Calculated properties

trigonal In2Rh3Mg (P-3m1, trigonal) was studied in DFT (r2SCAN), where its real permittivity ε′ at 633 nm equals -0.46 and its dielectric loss factor ε″ at 633 nm wavelength equals 20.

tetragonal In2PtNiMg2Li2 (P-4m2, tetragonal) was studied in DFT (r2SCAN), where its real permittivity ε′ at 633 nm equals -6.9 and its dielectric loss factor ε″ at 633 nm wavelength equals 9.2.

Within DFT (r2SCAN), tetragonal InAg3 (I4/mmm, tetragonal) is found to have a real permittivity ε′ at 633 nm of -19 and a dielectric loss factor ε″ at 633 nm wavelength of 9.6.

orthorhombic AlNbHf (Imma, orthorhombic) was studied in DFT (r2SCAN), where its real permittivity ε′ at 633 nm equals -2.0 and its dielectric loss factor ε″ at 633 nm wavelength equals 24.

Within r2SCAN+rVV10, monoclinic Sn6AsTe3Se2 (C2/m, monoclinic) is found to have a real permittivity ε′ at 633 nm of -16 and a dielectric loss factor ε″ at 633 nm wavelength of 52.

Within DFT (r2SCAN), tetragonal Al2Pd5Sc (I4/mmm, tetragonal) is found to have a real permittivity ε′ at 633 nm of 7.7 and a dielectric loss factor ε″ at 633 nm wavelength of 21.

tetragonal Ir3RhY2Ge4 (P-4m2, tetragonal) was studied in DFT (r2SCAN), where its real permittivity ε′ at 633 nm equals -2.2 and its dielectric loss factor ε″ at 633 nm wavelength equals 16.

Within DFT (r2SCAN), tetragonal InNi7As2 (I4/mmm, tetragonal) is found to have a real permittivity ε′ at 633 nm of -8.1 and a dielectric loss factor ε″ at 633 nm wavelength of 18.

orthorhombic Au2RhNb2 (Immm, orthorhombic) was studied in DFT (r2SCAN), where its real permittivity ε′ at 633 nm equals -0.97 and its dielectric loss factor ε″ at 633 nm wavelength equals 21.

Within DFT (r2SCAN), Ag5AuSe4 (C2/m) is found to have a real permittivity ε′ at 633 nm of 3.7 and a dielectric loss factor ε″ at 633 nm wavelength of 9.0.

Within DFT (r2SCAN), hexagonal Ga2Ni3Tm (P6/mmm, hexagonal) is found to have a real permittivity ε′ at 633 nm of -7.9 and a dielectric loss factor ε″ at 633 nm wavelength of 22.

Within DFT (r2SCAN), orthorhombic Ga9Ir2Y3 (Immm, orthorhombic) is found to have a real permittivity ε′ at 633 nm of 3.0 and a dielectric loss factor ε″ at 633 nm wavelength of 32.

tetragonal Sn2Rh2Ba (I4/mmm, tetragonal) was studied in DFT (r2SCAN), where its real permittivity ε′ at 633 nm equals 3.9 and its dielectric loss factor ε″ at 633 nm wavelength equals 18.

Within DFT (r2SCAN), tetragonal Zn2CuNi9 (P4/mmm, tetragonal) is found to have a real permittivity ε′ at 633 nm of -11 and a dielectric loss factor ε″ at 633 nm wavelength of 18.

double perovskite ReMgSr2O6 was studied in DFT (r2SCAN), where its real permittivity ε′ at 633 nm equals 4.1 and its dielectric loss factor ε″ at 633 nm wavelength equals 0.04.

orthorhombic IrNi3 (Pmm2, orthorhombic) was studied in DFT (r2SCAN), where its real permittivity ε′ at 633 nm equals -15 and its dielectric loss factor ε″ at 633 nm wavelength equals 31.